Within r2SCAN ΔSCF on r2SCAN+rVV10 geometries, a surface N atom (bonded to 3 H and Al; donating an H bond to N, donating an H bond to O; 0.1 Å above the adsorbate-free surface's top heavy atom) beside reacted acetylacetone (enol) (split into C5H7O2 (with no bond to the surface) and H (on N)) on NH2/H-terminated AlN(10-10) (one NH2 on each top-layer Al, one H on each top-layer N) (coverage 1.08 per nm²) (remark: its lab check passed, but had no case like this; other products may be lower) is found to have a N 1s core ionization energy (relative to the vacuum level of the surface with no adsorbate, calibrated using one experimental peak) of 404.05 eV, a XPS chemical shift of N 1s from the substrate component of 3.18 eV, an initial-state term of ΔEB(N 1s) relative to the substrate line of 1.87 eV and a N 1s final-state shift vs. the substrate line of 1.31 eV. Within PBEsol ΔSCF on r2SCAN+rVV10 geometries, an N atom (in C6H17N2Si; bonded to 2 C and Si, and to Si of the surface; N-C 1.50 Å, N-Si 2.06 Å, N-surface Si 1.81 Å) of reacted SiMe2(NMe2)2 (split into C6H17N2Si (on N and Si) and H (on N)) on bare β-Si3N4 (0001) surface (coverage 0.67 per nm²) (remark: its lab check passed, but had no case like this; the surface is metastable, as it has a lower form; other products may be lower) is found to have a N 1s core ionization energy (relative to the vacuum level of the surface with no adsorbate, calibrated using one experimental peak) of 405.89 eV and a XPS chemical shift of N 1s from the substrate component of 3.07 eV. An N atom (in C2H7NSSb; bonded to 2 C and Sb; accepting an H bond from O) of the adsorbed product of the step O-Sb(NMe2)2* + H2S → O-Sb(NMe2)(SH)* + HNMe2 (earlier: Sb(NMe2)3 binds at O-H and loses NMe2 as HNMe2) on silanol-terminated SiO2 (α-cristobalite, (101) face) with 4.9 single ≡Si–OH sites per nm² (coverage 0.61 per nm²) was studied in HSE06 ΔSCF on r2SCAN+rVV10 geometries (remark: its lab check passed, but had no case like this; the product may have lower forms; less sure, as electrons probably drifted into a level that the hole pulls down), where its N 1s core ionization energy (relative to the vacuum level of the surface with no adsorbate, calibrated using one experimental peak) equals 404.39 eV. An N atom (in C2CoNO3; bonded to O and Co) of the adsorbed product of the step Co(CO)3(NO) → Co(CO)2(NO)* + CO on hydroxylated m-HfO2(-111) slab with 2.3 singly coordinated and 2.3 bridge-bonded OH groups per nm² of surface (coverage 0.76 per nm²) was studied in r2SCAN ΔSCF on r2SCAN+rVV10 geometries (remark: its lab check passed, but had no case like this; the product may have lower forms; less sure, as electrons probably drifted into a level that the hole pulls down), where its N 1s core ionization energy (relative to the vacuum level of the surface with no adsorbate, calibrated using one experimental peak) equals 406.63 eV. Within PBEsol ΔSCF on r2SCAN+rVV10 geometries, an N atom (in C7H11HfN; bonded to 2 C and Hf, and to Zr of the surface) of the adsorbed product of the step O-H* + O-Hf(C5H5)(NMe2)2* → (O)2Hf(C5H5)(NMe2)* + HNMe2 (earlier: HfCp(NMe2)3 binds at O-H and loses NMe2 as HNMe2) on hydroxylated monoclinic ZrO2(001), with 7.5 bridging OH per nm² (coverage 0.93 per nm²) (remark: its lab check passed, but had no case like this; the product may have lower forms) is found to have a N 1s core ionization energy (relative to the vacuum level of the surface with no adsorbate, calibrated using one experimental peak) of 402.98 eV. Within r2SCAN ΔSCF on r2SCAN+rVV10 geometries, an N atom (in C8H24N4Ta; bonded to 2 C and Ta; one of 4 alike) of the adsorbed product of the step Ta(NMe2)5 → Ta(NMe2)4* + NMe2* on clean Cu(111) (coverage 1.14 per nm²) (remark: its lab check passed, but had no case like this; the product may have lower forms; the hole is probably overscreened in this small cell) is found to have a N 1s core-level binding energy relative to EF (calibrated against one experimental peak) of 399.01 eV. Within PBEsol ΔSCF on r2SCAN+rVV10 geometries, a surface N atom (bonded to 5 Ti, and to Ti of the adsorbate; level with the adsorbate-free surface's top heavy atom) beside the adsorbed product of the step Ti(OiPr)4 → Ti(OiPr)3* + OiPr* on clean TiN(100) surface (coverage 0.86 per nm²) (remark: its lab check passed, but had no case like this; not fully relaxed in its magnetic state; the product may have lower forms; the hole is probably overscreened in this small cell) is found to have a N 1s core-level binding energy relative to EF (calibrated against one experimental peak) of 397.72 eV and a XPS chemical shift of N 1s from the substrate component of 0.28 eV. Within PBEsol ΔSCF on r2SCAN+rVV10 geometries, an N atom (in C5H16NSi, which has no bond to the surface; bonded to H, 2 C and Si; donating an H bond to O) of reacted SiMe3(NMe2) (turned into C5H16NSi (with H from the slab, with no bond to the surface)) on GaN(0001) with its top Ga layer fully capped by OH and H2O in a 3:1 ratio (coverage 0.95 per nm²) (remark: its lab check passed, but had no case like this; the slab has an unscreened polarization field; the surface is metastable, as it has a lower form; the slab's own field lowers the top's lines by roughly 0.2 eV against the substrate's; other products may be lower) is found to have a N 1s core ionization energy (relative to the vacuum level of the surface with no adsorbate, calibrated using one experimental peak) of 406.22 eV and a XPS chemical shift of N 1s from the substrate component of 3.85 eV. Within PBEsol ΔSCF on r2SCAN+rVV10 geometries, an N atom (bonded to 2 C and Mo, and to Ru of the surface) of intact adsorbed Mo(NtBu)2(NMe2)2 on clean Ru(0001) (coverage 0.63 per nm²) (remark: its lab check passed, but had no case like this; partly dissociated, with a bond stretched by over 18%) is found to have a N 1s core-level binding energy relative to EF (calibrated against one experimental peak) of 398.11 eV.